Simulation summary

Within r²SCAN, from the Fermi surface, MgAg3Al (P2_1/c) is found to have an average plasma frequency ωp of 5.88 eV.